Computed values

When SiH2Cl2 adsorbed on bare Co(0001) (coverage 1.19 per nm², reacted: split into SiCl2 (on Co) and 2 × H (on Co), 2 Si-H bonds opened) is calculated with vdW-DF2, the d<sub>min</sub>(Si_ads-Co_surf) is 2.28 Å.
We ran r2SCAN (VASP) on C substituting for Ga at the (110) antiphase boundary in GaAs (F-43m) (after lateral translation from the ideal structure, q = +1, ΔE = E(defect at fault) − E(defect in bulk)) (remark: not checked against measurements; the reference site may not be converged) and found that its site energy at 0.9 Å from the fault center with 1 Ga and 3 As neighbors is -0.837 eV, its relative energy of the site adjacent to 4 arsenic atoms at a distance of 3.0 Å from the middle of the fault is 0.076 eV, its relative energy of the site adjacent to 4 arsenic atoms at a distance of 5.0 Å from the middle of the fault is -0.090 eV and its relative energy of the site adjacent to 4 arsenic atoms at a distance of 7.0 Å from the middle of the fault is 0.079 eV.
We ran ωB97X-D3(BJ) on the gas-phase insertion NbF5 + SiF2 → Nb(SiF3)F4 and found that its length of the first reactant's niobium–fluorine bond undergoing reaction is 1.87 Å, its Mayer bond index for the Nb-F bond that reacts in the first reactant is 0.93 and its Hirshfeld charge of Nb in the first reactant is 1.16 e.
We ran HSE06 on r2SCAN geometries on an O atom (neighbours Ga at 1.88 Å (which has 3 O), Zn at 2.07 Å (4 O), Zn at 2.08 Å (4 O), In at 2.20 Å (5 O); 2.66 Å from the defect) at an O vacancy (charge +1; the missing O was bonded to 1 In, 1 Ga and 2 Zn; nearest metals Ga at 1.8 Å, In at 2.0 Å, Zn at 2.1 Å, Zn at 2.1 Å and Zn at 3.5 Å) in In-Ga-Zn oxide (amorphous, 1:3:6 metal atomic ratio) (remark: not checked against measurements; a learned potential made the glass; this form is never the stable one in HSE06) and found that its oxygen-17 isotropic hyperfine coupling (HFC) is -76.6 MHz, its smallest-magnitude principal value of the ¹⁷O hyperfine tensor is -64.6 MHz, its ¹⁷O hyperfine principal value (intermediate in magnitude) is -65.2 MHz and its oxygen-17 principal hyperfine parameter A of largest magnitude is -99.8 MHz.
When the gas-phase reaction TaCl(NH2)4 → Ta(NH2)4 + Cl is calculated with PBE0-D3(BJ), the Ta-Cl bond length to the leaving ligand in the reactant is 2.413 Å, the total Wiberg-Mayer bond order to the leaving ligand is 0.70, the relaxed bond force constant k<sub>relaxed</sub> for the bond that dissociates is 152 N/m, the net Bader charge on the leaving group in the reactant is -0.69 e and the electronic dissociation energy to unrelaxed fragments is 515 kJ mol⁻¹.
We ran r2SCAN+rVV10 on H<sub>2</sub>O/fluorinated α-Al<sub>2</sub>O<sub>3</sub>(0001) (15.3 bridging F nm⁻²) (molecular adsorption, coverage 0.73 nm⁻²) and found that its q<sub>ads</sub> (Bader, net) is 0.02 e and its VL shift upon adsorption is -0.24 eV.
When substitutional F (F<sub>C</sub>) in cubic diamond (C) (net spin moment: 2 μB for charge -1, 1 μB for charge -2) is calculated with DD-r2SCAN (remark: such values missed their lab check), the 0 K emission peak width (FWHM) for capture of a VBM hole by the -2 charge state is 0.18 eV.
We ran LAK on r2SCAN geometries on an In atom (bonded to 5 O; 3.08 Å from the defect) (the lower in coupling of 2 such) at an O vacancy holding one H (charge -1; as H on metal; the missing O was bonded to 1 In, 2 Ga and 1 Zn; nearest metals Ga at 1.3 Å, In at 1.7 Å, Zn at 2.7 Å, Ga at 3.1 Å and Zn at 3.3 Å) in In-Ga-Zn oxide (amorphous, 2:1:3 metal atomic ratio) (remark: such values missed their lab check, which had only other elements; a learned potential made the glass; metals trap two of the electrons, and in HSE06 such forms are almost never as stable as charge +1) and found that its ¹¹⁵In quadrupolar coupling constant C_Q is -257 MHz.